Relaxed structures from a DFT study of Mn on Zn's site at the inversion domain boundary of the type IDB* on (10-10) in ZnO (P63mc)

They can include metastable forms and reference structures, such as a clean host or a free molecule. Learned potentials proposed many of the starting structures, and made any amorphous part.

A guest at one site (MnO144Zn143, net moment 5 μB), relaxed in r2SCAN:
288
Lattice="9.7068 0 0 0 10.4233 0 0 0 33.7427" pbc="T T T"
O 3.282 3.231 0.842
O 9.66 3.231 0.842
O 6.471 3.21 0.868
Zn 3.245 5.205 0.868
Zn 6.471 5.187 0.874
Zn 9.696 5.205 0.868
O 3.239 8.405 0.87
O 6.471 8.425 0.872
O 9.703 8.405 0.87
Zn 3.243 10.381 0.87
Zn 6.471 10.403 0.874
Zn 9.699 10.381 0.87
O 1.618 0.544 1.811
O 4.852 0.602 1.809
O 8.09 0.602 1.809
Mn 1.617 2.584 1.81
Zn 4.862 2.581 1.807
Zn 8.079 2.581 1.806
O 1.617 5.805 1.811
O 4.859 5.819 1.814
O 8.083 5.819 1.814
Zn 1.617 7.791 1.808
Zn 4.858 7.794 1.81
Zn 8.084 7.795 1.81
O 1.618 3.23 3.738
O 4.852 3.207 3.678
O 8.09 3.207 3.678
Zn 1.617 5.205 3.694
Zn 4.854 5.187 3.681
Zn 8.088 5.187 3.681
O 1.617 8.406 3.682
O 4.855 8.425 3.678
O 8.087 8.425 3.678
Zn 1.617 10.383 3.691
Zn 4.853 10.403 3.681
Zn 8.089 10.403 3.681
O 0.001 0.603 4.615
O 3.234 0.603 4.615
O 6.471 0.605 4.613
Zn 3.242 2.579 4.624
Zn 6.471 2.58 4.607
Zn 9.7 2.579 4.624
O 3.242 5.818 4.618
O 6.471 5.814 4.614
O 9.699 5.818 4.618
Zn 3.241 7.791 4.608
Zn 6.471 7.789 4.605
Zn 9.701 7.791 4.608
O 3.241 3.217 6.491
O 6.471 3.217 6.477
O 9.701 3.217 6.491
Zn 3.237 5.197 6.495
Zn 6.471 5.199 6.492
Zn 9.705 5.197 6.495
O 3.236 8.43 6.478
O 6.471 8.428 6.475
O 9.706 8.43 6.478
Zn 3.236 10.41 6.496
Zn 6.471 10.408 6.491
Zn 9.706 10.41 6.496
O 1.618 0.59 7.404
O 4.855 0.588 7.405
O 8.087 0.588 7.405
Zn 1.618 2.62 7.393
Zn 4.859 2.618 7.397
Zn 8.083 2.618 7.397
O 1.618 5.801 7.403
O 4.855 5.802 7.405
O 8.087 5.802 7.405
Zn 1.618 7.83 7.388
Zn 4.854 7.83 7.39
Zn 8.088 7.83 7.39
Zn 1.618 0.63 9.373
Zn 4.854 0.627 9.374
Zn 8.088 0.627 9.374
O 1.618 2.658 9.361
O 4.855 2.656 9.364
O 8.087 2.656 9.364
Zn 1.618 5.841 9.371
Zn 4.854 5.842 9.373
Zn 8.088 5.842 9.373
O 1.618 7.87 9.356
O 4.853 7.871 9.358
O 8.089 7.871 9.358
O 0 0.03 10.285
O 3.235 0.03 10.285
O 6.471 0.029 10.287
Zn -0.001 3.262 10.27
Zn 3.236 3.262 10.27
Zn 6.471 3.262 10.274
O 0 5.242 10.284
O 3.235 5.242 10.284
O 6.471 5.243 10.286
Zn 0 8.473 10.268
Zn 3.235 8.473 10.268
Zn 6.471 8.473 10.269
O 0 2.643 12.148
O 3.235 2.643 12.148
O 0 7.855 12.146
O 3.235 7.855 12.146
O 6.471 7.855 12.147
Zn 0 0.668 12.155
Zn 3.235 0.668 12.155
Zn 6.471 0.668 12.156
O 6.471 2.643 12.151
Zn 0 5.88 12.154
Zn 3.235 5.88 12.154
Zn 6.471 5.88 12.156
O 1.618 0.037 13.08
O 4.853 0.036 13.081
O 8.089 0.036 13.081
Zn 1.618 3.27 13.077
Zn 4.853 3.27 13.078
Zn 8.089 3.27 13.078
O 1.618 5.248 13.08
O 4.853 5.248 13.081
O 8.089 5.248 13.081
Zn 1.618 8.481 13.076
Zn 4.853 8.481 13.077
Zn 8.089 8.481 13.077
Zn 1.618 0.665 14.949
Zn 4.853 0.665 14.949
Zn 8.089 0.665 14.949
O 1.618 2.643 14.947
O 4.853 2.643 14.947
O 8.089 2.643 14.947
Zn 1.618 5.877 14.948
Zn 4.853 5.877 14.949
Zn 8.089 5.877 14.949
O 1.618 7.855 14.946
O 4.853 7.855 14.946
O 8.089 7.855 14.946
O 0 0.037 15.88
O 3.235 0.037 15.88
O 6.471 0.037 15.88
Zn 0 3.271 15.879
Zn 3.235 3.271 15.879
Zn 6.471 3.271 15.879
O 0 5.249 15.88
O 3.235 5.249 15.88
O 6.471 5.249 15.88
Zn 0 8.482 15.878
Zn 3.235 8.482 15.878
Zn 6.471 8.482 15.878
Zn 0 0.665 17.748
Zn 3.235 0.665 17.748
Zn 6.471 0.665 17.748
O 0 2.643 17.747
O 3.235 2.643 17.747
O 6.471 2.643 17.747
Zn 0 5.877 17.748
Zn 3.235 5.877 17.748
Zn 6.471 5.877 17.748
O 0 7.855 17.746
O 3.235 7.855 17.746
O 6.471 7.855 17.746
O 1.618 0.037 18.681
O 4.853 0.037 18.681
O 8.089 0.037 18.681
Zn 1.618 3.271 18.678
Zn 4.853 3.271 18.678
Zn 8.089 3.271 18.678
O 1.618 5.249 18.68
O 4.853 5.249 18.68
O 8.089 5.249 18.68
Zn 1.618 8.483 18.678
Zn 4.853 8.483 18.678
Zn 8.089 8.483 18.678
Zn 1.618 0.664 20.55
O 1.618 2.643 20.546
O 4.853 2.643 20.546
O 8.089 2.643 20.546
Zn 1.618 5.876 20.55
Zn 4.853 5.876 20.55
Zn 8.089 5.876 20.55
O 1.618 7.855 20.546
O 4.853 7.855 20.546
O 8.089 7.855 20.546
Zn 4.853 0.664 20.55
Zn 8.089 0.664 20.55
O 0 0.038 21.48
O 3.235 0.038 21.48
O 6.471 0.038 21.48
Zn 0 3.275 21.471
Zn 3.235 3.275 21.471
Zn 6.471 3.275 21.471
O 0 5.25 21.48
O 3.235 5.25 21.48
O 6.471 5.25 21.48
Zn 0 8.487 21.472
Zn 3.235 8.487 21.472
Zn 6.471 8.487 21.472
O 0 2.637 23.34
O 3.235 2.637 23.34
O 6.471 2.637 23.341
O 0 7.849 23.342
O 3.235 7.849 23.342
O 6.471 7.849 23.342
Zn 0 0.656 23.358
Zn 3.235 0.656 23.358
Zn 6.471 0.656 23.358
Zn 0 5.868 23.358
Zn 3.235 5.868 23.358
Zn 6.471 5.869 23.358
O 1.618 0.053 24.269
O 4.853 0.053 24.269
O 8.089 0.053 24.269
Zn 1.618 3.236 24.252
Zn 4.853 3.237 24.251
Zn 8.089 3.237 24.251
O 1.618 5.265 24.268
O 4.853 5.265 24.267
O 8.089 5.265 24.267
Zn 1.618 8.447 24.254
Zn 4.853 8.448 24.253
Zn 8.089 8.448 24.253
Zn 1.618 0.011 26.237
Zn 4.853 0.011 26.237
Zn 8.09 0.011 26.237
O 1.618 3.194 26.22
O 4.852 3.194 26.219
O 8.09 3.194 26.219
Zn 1.618 5.223 26.236
Zn 4.853 5.223 26.236
Zn 8.089 5.223 26.236
O 1.618 8.406 26.222
O 4.853 8.406 26.222
O 8.089 8.406 26.222
O 0 0.61 27.149
O 3.235 0.61 27.149
O 6.471 0.61 27.147
Zn 0 2.591 27.13
Zn 3.235 2.591 27.13
Zn 6.471 2.591 27.125
O 0 5.822 27.148
O 3.235 5.822 27.148
O 6.471 5.823 27.146
Zn 0 7.803 27.133
Zn 3.235 7.803 27.133
Zn 6.471 7.803 27.131
O 0.001 3.21 29.008
O 3.235 3.21 29.008
O 6.471 3.211 29.001
Zn -0.001 5.185 29.019
Zn 3.236 5.185 29.019
Zn 6.471 5.185 29.016
O 0 8.421 29.011
O 3.235 8.421 29.011
O 6.471 8.421 29.009
Zn 0 10.396 29.019
Zn 3.235 10.396 29.019
Zn 6.471 10.396 29.017
O 1.618 0.605 29.947
O 4.853 0.604 29.944
O 8.089 0.604 29.944
Zn 1.618 2.584 29.939
Zn 4.856 2.583 29.932
Zn 8.086 2.583 29.931
O 1.618 5.816 29.944
O 4.854 5.818 29.943
O 8.088 5.818 29.943
Zn 1.618 7.795 29.942
Zn 4.854 7.796 29.941
Zn 8.088 7.796 29.941
O 1.617 3.207 31.81
O 4.86 3.211 31.798
O 8.082 3.211 31.797
Zn 1.618 5.186 31.813
Zn 4.855 5.188 31.812
Zn 8.087 5.188 31.812
O 1.618 8.425 31.811
O 4.855 8.424 31.811
O 8.087 8.424 31.811
Zn 1.618 10.403 31.816
Zn 4.855 10.401 31.813
Zn 8.087 10.401 31.813
O 3.237 0.603 32.75
O 6.471 0.606 32.748
O 9.705 0.603 32.75
Zn 3.246 2.583 32.731
Zn 6.471 2.586 32.743
Zn 9.696 2.583 32.731
O -0.001 5.819 32.739
O 3.236 5.819 32.739
O 6.471 5.817 32.748
Zn -0.001 7.795 32.739
Zn 3.236 7.795 32.739
Zn 6.471 7.795 32.746

A guest at one site (MnO144Zn143, net moment 5 μB), relaxed in r2SCAN:
288
Lattice="9.7068 0 0 0 10.4233 0 0 0 33.7427" pbc="T T T"
O 0.001 3.214 0.867
O 3.235 3.214 0.867
O 6.471 3.215 0.86
Zn 0 5.192 0.871
Zn 3.236 5.192 0.871
Zn 6.471 5.193 0.869
O 0 8.425 0.871
O 3.235 8.425 0.871
O 6.471 8.425 0.87
Zn 0.001 10.403 0.873
Zn 3.235 10.403 0.873
Zn 6.471 10.403 0.872
O 1.618 0.609 1.807
O 4.854 0.607 1.805
O 8.089 0.607 1.805
Zn 1.618 2.587 1.799
Zn 4.856 2.585 1.792
Zn 8.086 2.585 1.792
O 1.618 5.819 1.803
O 4.854 5.821 1.802
O 8.088 5.821 1.802
Zn 1.618 7.797 1.803
Zn 4.854 7.798 1.803
Zn 8.089 7.798 1.803
O 1.618 3.212 3.67
O 4.861 3.216 3.656
O 8.082 3.216 3.656
Zn 1.618 5.192 3.673
Zn 4.855 5.193 3.671
Zn 8.087 5.193 3.671
O 1.618 8.429 3.671
O 4.855 8.428 3.672
O 8.087 8.428 3.672
Zn 1.618 10.408 3.677
Zn 4.855 10.407 3.676
Zn 8.088 10.407 3.676
O 0 0.605 4.612
O 3.236 0.605 4.612
O 6.471 0.611 4.609
Zn 3.246 2.581 4.582
Zn 6.471 2.587 4.596
Zn 9.696 2.581 4.582
O -0.001 5.825 4.597
O 3.236 5.825 4.597
O 6.471 5.82 4.607
Zn 0 7.799 4.596
Zn 3.236 7.799 4.596
Zn 6.471 7.794 4.6
O 3.289 3.238 6.435
O 9.654 3.238 6.435
O 6.471 3.22 6.466
Zn 3.249 5.215 6.474
Zn 6.471 5.199 6.485
Zn 9.693 5.215 6.474
O 0 8.423 6.471
O 3.236 8.423 6.471
O 6.471 8.434 6.47
Zn 0 10.405 6.489
Zn 3.235 10.404 6.489
Zn 6.471 10.414 6.486
O 1.618 0.564 7.416
O 4.853 0.587 7.402
O 8.09 0.587 7.402
Zn 4.865 2.617 7.387
Zn 8.078 2.617 7.387
Mn 1.618 2.661 7.405
O 1.618 5.786 7.396
O 4.859 5.809 7.402
O 8.084 5.809 7.402
Zn 1.618 7.826 7.386
Zn 4.857 7.835 7.387
Zn 8.086 7.835 7.387
Zn 1.618 0.612 9.385
Zn 4.852 0.625 9.371
Zn 8.09 0.625 9.371
O 1.618 2.636 9.428
O 4.852 2.656 9.357
O 8.091 2.656 9.357
Zn 1.618 5.833 9.369
Zn 4.854 5.84 9.369
Zn 8.088 5.84 9.369
O 1.618 7.861 9.355
O 4.855 7.869 9.356
O 8.088 7.87 9.356
O 3.241 0.021 10.291
O 6.471 0.03 10.284
O 9.701 0.021 10.291
Zn 3.247 3.257 10.295
Zn 6.471 3.258 10.269
Zn 9.696 3.257 10.295
O 3.237 5.238 10.284
O 6.471 5.238 10.283
O 9.705 5.238 10.284
Zn 0 8.465 10.269
Zn 3.236 8.464 10.269
Zn 6.471 8.473 10.269
O 6.471 2.64 12.148
O 0 7.849 12.148
O 3.236 7.849 12.148
O 6.471 7.851 12.146
Zn 3.237 0.662 12.16
Zn 6.471 0.664 12.156
Zn 9.705 0.662 12.16
O 3.242 2.636 12.168
O 9.7 2.636 12.168
Zn 0 5.875 12.156
Zn 3.236 5.875 12.156
Zn 6.471 5.876 12.153
O 1.618 0.031 13.084
O 4.856 0.031 13.085
O 8.087 0.031 13.085
Zn 1.618 3.263 13.085
Zn 4.86 3.267 13.089
Zn 8.082 3.267 13.089
O 1.618 5.242 13.081
O 4.855 5.245 13.082
O 8.088 5.245 13.082
Zn 1.618 8.476 13.078
Zn 4.854 8.476 13.078
Zn 8.089 8.476 13.078
O 1.618 7.85 14.948
O 4.854 7.851 14.948
O 8.089 7.851 14.948
Zn 1.618 0.66 14.952
Zn 4.854 0.66 14.953
Zn 8.088 0.66 14.953
O 1.618 2.638 14.954
O 4.856 2.638 14.956
O 8.087 2.638 14.956
Zn 1.618 5.872 14.95
Zn 4.854 5.873 14.951
Zn 8.089 5.873 14.951
O 0 0.033 15.884
O 3.236 0.033 15.884
O 6.471 0.032 15.886
Zn 0 3.266 15.884
Zn 3.236 3.266 15.884
Zn 6.471 3.268 15.889
O 0 5.245 15.882
O 3.236 5.245 15.882
O 6.471 5.246 15.884
Zn 0 8.478 15.881
Zn 3.236 8.478 15.881
Zn 6.471 8.478 15.881
O 0 7.851 17.749
O 3.236 7.851 17.749
O 6.471 7.851 17.75
Zn 0 0.661 17.751
Zn 3.236 0.661 17.751
Zn 6.471 0.661 17.753
O 0 2.639 17.752
O 3.236 2.639 17.752
O 6.471 2.639 17.755
Zn 0 5.873 17.751
Zn 3.236 5.873 17.751
Zn 6.471 5.873 17.752
O 1.618 0.034 18.684
O 4.853 0.034 18.684
O 8.09 0.034 18.684
Zn 1.618 3.268 18.682
Zn 4.853 3.268 18.684
Zn 8.09 3.268 18.684
O 1.618 5.246 18.683
O 4.853 5.246 18.684
O 8.089 5.246 18.684
Zn 1.618 8.479 18.68
Zn 4.853 8.479 18.681
Zn 8.089 8.479 18.681
O 1.618 7.852 20.549
O 4.853 7.852 20.549
O 8.089 7.852 20.549
Zn 1.618 0.661 20.553
Zn 4.853 0.661 20.554
Zn 8.089 0.661 20.554
O 1.618 2.64 20.55
O 4.853 2.64 20.551
O 8.089 2.64 20.551
Zn 1.618 5.873 20.552
Zn 4.853 5.873 20.553
Zn 8.089 5.873 20.553
O 0 0.035 21.483
O 3.235 0.035 21.483
O 6.471 0.035 21.483
Zn 0 3.272 21.476
Zn 3.235 3.272 21.476
Zn 6.471 3.272 21.476
O 0 5.247 21.483
O 3.236 5.247 21.483
O 6.471 5.247 21.483
Zn 0 8.484 21.475
Zn 3.236 8.484 21.475
Zn 6.471 8.484 21.475
O 0 2.635 23.345
O 3.236 2.635 23.345
O 6.471 2.635 23.346
O 0 7.847 23.345
O 3.236 7.847 23.345
O 6.471 7.847 23.345
Zn 0 0.654 23.361
Zn 3.236 0.654 23.361
Zn 6.471 0.654 23.361
Zn 0 5.866 23.361
Zn 3.236 5.866 23.361
Zn 6.471 5.866 23.361
O 1.618 0.052 24.271
O 4.853 0.052 24.271
O 8.089 0.052 24.271
Zn 1.618 3.235 24.256
Zn 4.853 3.234 24.256
Zn 8.089 3.234 24.256
O 1.618 5.263 24.271
O 4.853 5.263 24.271
O 8.089 5.263 24.271
Zn 1.618 8.446 24.257
Zn 4.853 8.446 24.257
Zn 8.089 8.446 24.257
Zn 1.618 0.011 26.239
Zn 4.854 0.011 26.24
Zn 8.089 0.011 26.24
O 1.618 3.194 26.224
O 4.854 3.194 26.224
O 8.089 3.194 26.224
Zn 1.618 5.223 26.239
Zn 4.853 5.223 26.239
Zn 8.089 5.223 26.239
O 1.618 8.406 26.225
O 4.854 8.406 26.225
O 8.089 8.406 26.225
Zn 0 2.591 27.134
Zn 3.236 2.591 27.134
Zn 6.471 2.591 27.134
Zn 0 7.803 27.135
Zn 3.236 7.803 27.135
Zn 6.471 7.803 27.135
O 0 0.611 27.151
O 3.236 0.611 27.151
O 6.471 0.611 27.151
O 0 5.822 27.15
O 3.236 5.822 27.15
O 6.471 5.822 27.15
O 0.001 3.211 29.011
O 3.235 3.211 29.011
O 6.471 3.211 29.012
Zn 0 5.185 29.02
Zn 3.235 5.185 29.02
Zn 6.471 5.185 29.02
O 0 8.422 29.013
O 3.236 8.422 29.013
O 6.471 8.422 29.013
Zn 0 10.397 29.021
Zn 3.236 10.397 29.021
Zn 6.471 10.397 29.021
O 1.618 0.606 29.947
O 4.853 0.606 29.946
O 8.089 0.606 29.946
Zn 1.618 2.585 29.941
Zn 4.853 2.584 29.94
Zn 8.09 2.584 29.94
O 1.618 5.818 29.946
O 4.853 5.818 29.945
O 8.089 5.818 29.945
Zn 1.618 7.796 29.944
Zn 4.853 7.796 29.943
Zn 8.089 7.796 29.943
O 1.618 3.212 31.81
O 4.852 3.212 31.809
O 8.09 3.212 31.809
Zn 1.618 5.19 31.815
Zn 4.853 5.19 31.814
Zn 8.089 5.19 31.814
O 1.618 8.424 31.813
O 4.853 8.424 31.812
O 8.09 8.424 31.812
Zn 1.618 10.401 31.815
Zn 4.853 10.401 31.815
Zn 8.09 10.401 31.815
O 0 0.607 32.747
O 3.236 0.607 32.747
O 6.471 0.606 32.746
Zn 0.001 2.585 32.742
Zn 3.235 2.585 32.742
Zn 6.471 2.584 32.737
O 0 5.819 32.746
O 3.236 5.819 32.746
O 6.471 5.819 32.744
Zn 0 7.797 32.746
Zn 3.236 7.797 32.746
Zn 6.471 7.797 32.745

A guest at one site (MnO144Zn143, net moment 5 μB), relaxed in r2SCAN:
288
Lattice="9.7068 0 0 0 10.4233 0 0 0 33.7427" pbc="T T T"
O 0 3.208 0.871
O 3.237 3.208 0.868
O 6.47 3.208 0.868
Zn 0 5.186 0.873
Zn 3.236 5.186 0.872
Zn 6.47 5.186 0.872
O 0 8.42 0.869
O 3.237 8.418 0.869
O 6.469 8.418 0.869
Zn 0 10.399 0.868
Zn 3.241 10.396 0.863
Zn 6.466 10.396 0.863
O 1.624 0.601 1.79
O 4.853 0.601 1.805
O 8.083 0.601 1.79
Zn 1.619 2.578 1.8
Zn 4.853 2.58 1.803
Zn 8.087 2.579 1.8
O 1.618 5.814 1.804
O 4.853 5.812 1.808
O 8.088 5.814 1.804
Zn 1.619 7.791 1.799
Zn 4.853 7.789 1.803
Zn 8.088 7.791 1.799
O 1.625 3.209 3.668
O 4.853 3.205 3.673
O 8.082 3.209 3.668
Zn 1.623 5.185 3.673
Zn 4.853 5.184 3.677
Zn 8.084 5.185 3.673
O 1.617 8.417 3.67
O 4.853 8.419 3.672
O 8.09 8.417 3.67
Zn 1.625 10.397 3.656
Zn 4.853 10.398 3.674
Zn 8.082 10.397 3.656
O 0 0.62 4.546
O 3.234 0.596 4.608
O 6.472 0.596 4.608
Zn 0 2.591 4.588
Zn 3.236 2.573 4.601
Zn 6.471 2.573 4.601
O 0 5.795 4.605
O 3.237 5.814 4.609
O 6.47 5.814 4.609
Zn 0 7.769 4.587
Zn 3.235 7.789 4.598
Zn 6.471 7.788 4.598
O 0 3.201 6.471
O 3.241 3.214 6.469
O 6.467 3.214 6.469
Zn 0 5.188 6.488
Zn 3.241 5.193 6.486
Zn 6.466 5.193 6.486
O 0 8.364 6.469
O 3.234 8.422 6.47
O 6.473 8.422 6.47
Mn 0.001 10.408 6.484
Zn 3.245 10.403 6.488
Zn 6.463 10.403 6.489
O 1.663 0.605 7.432
O 4.854 0.584 7.406
O 8.045 0.605 7.432
Zn 1.627 2.631 7.397
Zn 4.854 2.611 7.388
Zn 8.081 2.631 7.397
O 1.621 5.775 7.408
O 4.854 5.801 7.402
O 8.086 5.775 7.407
Zn 1.626 7.802 7.386
Zn 4.854 7.829 7.385
Zn 8.082 7.802 7.386
Zn 1.629 0.645 9.393
Zn 4.854 0.627 9.374
Zn 8.079 0.645 9.393
O 1.618 2.674 9.366
O 4.854 2.658 9.357
O 8.089 2.674 9.365
Zn 1.619 5.835 9.377
Zn 4.854 5.845 9.371
Zn 8.088 5.835 9.377
O 1.619 7.866 9.353
O 4.854 7.874 9.353
O 8.088 7.866 9.353
O 0 0.036 10.284
O 3.242 0.03 10.298
O 6.466 0.03 10.298
Zn 0 3.269 10.278
Zn 3.241 3.266 10.274
Zn 6.466 3.266 10.274
O 0 5.249 10.291
O 3.24 5.246 10.288
O 6.467 5.246 10.288
Zn 0 8.476 10.26
Zn 3.235 8.474 10.267
Zn 6.473 8.474 10.267
O 0 7.862 12.142
O 3.236 7.857 12.146
O 6.471 7.857 12.146
Zn 0 0.669 12.158
Zn 3.239 0.671 12.165
Zn 6.469 0.671 12.165
O 0 2.644 12.153
O 3.237 2.646 12.151
O 6.47 2.646 12.151
Zn 0 5.888 12.159
Zn 3.236 5.883 12.158
Zn 6.471 5.883 12.158
O 1.618 0.04 13.084
O 4.854 0.038 13.091
O 8.09 0.04 13.084
Zn 1.618 3.273 13.08
Zn 4.854 3.273 13.083
Zn 8.089 3.273 13.08
O 1.618 5.252 13.083
O 4.854 5.251 13.085
O 8.089 5.252 13.083
Zn 1.618 8.484 13.076
Zn 4.854 8.483 13.078
Zn 8.089 8.484 13.076
O 1.618 2.646 14.95
O 8.089 2.646 14.95
O 1.618 7.857 14.946
O 4.853 7.857 14.948
O 8.089 7.857 14.946
Zn 1.618 0.668 14.953
Zn 4.854 0.668 14.957
Zn 8.089 0.668 14.953
O 4.854 2.646 14.952
Zn 1.618 5.88 14.951
Zn 4.853 5.88 14.953
Zn 8.089 5.88 14.951
O 0 0.039 15.884
O 3.234 0.039 15.885
O 6.473 0.039 15.885
Zn 0 3.273 15.881
Zn 3.235 3.273 15.883
Zn 6.472 3.273 15.883
O 0 5.251 15.883
O 3.235 5.251 15.883
O 6.472 5.251 15.883
Zn 0 8.484 15.88
Zn 3.235 8.484 15.88
Zn 6.472 8.484 15.88
O 0 2.645 17.749
O 0 7.856 17.748
O 3.235 7.856 17.748
O 6.471 7.856 17.748
Zn 0 0.667 17.752
Zn 3.235 0.667 17.753
Zn 6.472 0.667 17.753
O 3.235 2.645 17.75
O 6.471 2.645 17.75
Zn 0 5.878 17.751
Zn 3.235 5.878 17.751
Zn 6.471 5.878 17.751
O 1.617 0.039 18.684
O 4.853 0.039 18.684
O 8.089 0.039 18.684
Zn 1.618 3.273 18.681
Zn 4.853 3.273 18.681
Zn 8.089 3.273 18.681
O 1.618 5.251 18.683
O 4.853 5.251 18.683
O 8.089 5.251 18.683
Zn 1.618 8.484 18.68
Zn 4.853 8.484 18.68
Zn 8.089 8.484 18.68
O 1.618 2.644 20.549
O 4.853 2.644 20.549
O 8.089 2.644 20.549
O 1.618 7.855 20.548
O 4.853 7.855 20.548
O 8.089 7.855 20.548
Zn 1.618 0.665 20.553
Zn 4.853 0.665 20.553
Zn 8.089 0.665 20.553
Zn 1.618 5.877 20.553
Zn 4.853 5.877 20.553
Zn 8.089 5.877 20.553
O 0 0.038 21.483
O 3.236 0.038 21.483
O 6.471 0.038 21.483
Zn 0 3.276 21.475
Zn 3.236 3.276 21.475
Zn 6.471 3.276 21.475
O 0 5.25 21.483
O 3.236 5.25 21.483
O 6.471 5.25 21.483
Zn 0 8.487 21.474
Zn 3.236 8.487 21.474
Zn 6.471 8.487 21.474
O 0 2.637 23.344
O 3.236 2.637 23.344
O 6.471 2.637 23.344
O 0 7.849 23.344
O 3.236 7.849 23.344
O 6.471 7.849 23.344
Zn 0 0.657 23.36
Zn 3.236 0.657 23.36
Zn 6.471 0.657 23.36
Zn 0 5.868 23.361
Zn 3.236 5.868 23.361
Zn 6.471 5.868 23.361
O 1.618 0.053 24.27
O 4.853 0.053 24.27
O 8.089 0.053 24.27
Zn 1.618 3.236 24.256
Zn 4.853 3.236 24.256
Zn 8.089 3.236 24.256
O 1.618 5.265 24.271
O 4.853 5.265 24.271
O 8.089 5.265 24.271
Zn 1.618 8.447 24.255
Zn 4.853 8.447 24.255
Zn 8.089 8.447 24.255
Zn 1.617 0.011 26.238
Zn 4.853 0.012 26.238
Zn 8.089 0.011 26.238
O 1.618 3.194 26.224
O 4.853 3.194 26.224
O 8.089 3.194 26.224
Zn 1.618 5.223 26.239
Zn 4.853 5.223 26.239
Zn 8.089 5.223 26.239
O 1.618 8.406 26.223
O 4.853 8.406 26.223
O 8.089 8.406 26.223
O 0 0.61 27.15
O 3.235 0.61 27.149
O 6.471 0.61 27.149
Zn 0 2.591 27.134
Zn 3.235 2.591 27.134
Zn 6.471 2.591 27.134
Zn 0 7.802 27.134
Zn 3.235 7.802 27.133
Zn 6.471 7.802 27.133
O 0 5.822 27.151
O 3.235 5.822 27.151
O 6.471 5.822 27.151
O 0 3.209 29.012
O 3.235 3.209 29.012
O 6.472 3.209 29.012
Zn 0 5.184 29.021
Zn 3.235 5.184 29.02
Zn 6.471 5.184 29.02
O 0 8.42 29.012
O 3.235 8.42 29.011
O 6.471 8.42 29.011
Zn 0 10.395 29.019
Zn 3.235 10.395 29.018
Zn 6.472 10.395 29.018
O 1.618 0.604 29.944
O 4.853 0.604 29.941
O 8.089 0.604 29.944
Zn 1.618 2.582 29.942
Zn 4.853 2.582 29.941
Zn 8.089 2.582 29.942
O 1.618 5.815 29.947
O 4.853 5.815 29.946
O 8.089 5.815 29.947
Zn 1.618 7.794 29.942
Zn 4.853 7.793 29.94
Zn 8.089 7.794 29.942
O 1.618 3.208 31.812
O 4.853 3.209 31.81
O 8.089 3.208 31.812
Zn 1.618 5.186 31.815
Zn 4.853 5.186 31.814
Zn 8.089 5.186 31.815
O 1.618 8.42 31.812
O 4.853 8.419 31.81
O 8.089 8.42 31.812
Zn 1.618 10.398 31.812
Zn 4.853 10.397 31.808
Zn 8.089 10.398 31.812
O 0 0.603 32.742
O 3.237 0.603 32.74
O 6.469 0.603 32.74
Zn 0 2.581 32.744
Zn 3.236 2.581 32.743
Zn 6.47 2.581 32.743
O 0 5.814 32.747
O 3.236 5.814 32.747
O 6.471 5.814 32.747
Zn 0 7.792 32.744
Zn 3.236 7.792 32.743
Zn 6.471 7.791 32.743
